{"compound": "orthorhombic CuAuBa₂", "space_group": "Pmc2₁", "system": "V_{Cu} (q = 0) defect, periodic cell with 32 atoms", "method": "HSE06", "N(E) within ~0.4 eV of E_F [states/eV per atom]": 0.581}
{"compound": "tetragonal Al₃PdCe", "space_group": "I4mm", "system": "(100) facet, film thickness 8.5 Å", "method": "HSE06", "work function [eV]": 4.13}
{"compound": "hexagonal ScSe", "space_group": "P6₃/mmc", "system": "(112̄0) facet, film thickness 7.5 Å", "method": "PBEsol", "average nearest-neighbor distance [Å]": 2.637, "film thickness t from the outermost nuclear positions [Å]": 5.944, "closest atom–atom distance [Å]": 2.595}
{"compound": "PtNiCu2", "space_group": "I-4m2", "method": "PBEsol", "unit-cell edge length a [Å]": 3.671, "c-axis lattice parameter [Å]": 7.181}
{"compound": "tetragonal ordered PbS₀.₂Se₀.₈", "space_group": "I4/m", "system": "(100) facet, film thickness 9.6 Å", "method": "WC", "electron affinity (EA) [eV]": 3.60}
{"compound": "tetragonal InAu₂Y₂", "space_group": "P4/mbm", "system": "Yᵢ (q = 0) defect, periodic cell with 30 atoms", "method": "r2SCAN", "N(E) within ~0.4 eV of E_F [states/eV per atom]": 0.514}
{"compound": "monoclinic AuSrSbSe₃", "space_group": "P2₁/m", "method": "PBEsol", "N(E) within ~0.4 eV of E_F [states/eV per atom]": 0.098, "polycrystalline shear modulus in the Voigt-Reuss-Hill approximation [GPa]": 20.51, "Young's modulus (Voigt–Reuss–Hill average) [GPa]": 53.78, "Poisson's ratio from the Hill-averaged bulk and shear moduli": 0.311, "polycrystalline longitudinal sound velocity [km s⁻¹]": 3.226, "S-wave velocity of the polycrystalline material [km s⁻¹]": 1.689}
{"compound": "Fe5W3B8", "space_group": "C2", "method": "MACE-MPA-0 (machine-learned potential)", "bulk elastic modulus [GPa]": 261}
{"compound": "NbS", "space_group": "P-6m2", "system": "Fe substituting for Nb, 5.56% Fe", "method": "r2SCAN", "N(E) within ~0.4 eV of E_F [states/eV per atom]": 0.540}
{"compound": "cubic Mo₃Ti", "space_group": "Fm3̄m", "system": "(110) facet, film thickness 6.6 Å", "method": "LDA", "N(E) within ~0.2 eV of E_F [states/eV per atom]": 1.206}
{"compound": "Mg2IrAl3", "space_group": "P63/mmc", "system": "neutral Ir-on-Al antisite, 36-atom cell", "method": "PBEsol", "N(E) within ~0.4 eV of E_F [states/eV per atom]": 0.402}
{"compound": "rhombohedral ordered Na₀.₈Li₀.₂I", "space_group": "R3̄m", "system": "V_{I} (q = 0) defect (site 1 of 3), vs. pure elements, 30 atoms/cell", "method": "HSE06", "E_f [eV]": 3.74}
{"compound": "triclinic AlLa₄SbSeS", "space_group": "P1̄", "method": "r2SCAN", "cell volume per atom [Å³/atom]": 30.7}
{"compound": "rhombohedral Al₄Pt₃Rh", "space_group": "R3", "system": "Ir_{Pt} defect, 1 out of 12", "method": "HSE06", "substitution energy E_sub [eV]": 0.60}
{"compound": "rhombohedral ZnPdF₆", "space_group": "R3̄", "system": "Ga_{Zn} defect, 1 out of 4", "method": "PBEsol", "substitution energy E_sub [eV]": -1.34}
{"compound": "monoclinic Hg₄Cd₃STe₆", "space_group": "Cm", "system": "Li_{Hg} defect (site 4 of 4), 25% Li doping", "method": "WC", "computed largest gap near E_F [eV]": 0.313, "computed highest occupied to lowest unoccupied eigenvalue gap [eV]": 0.000}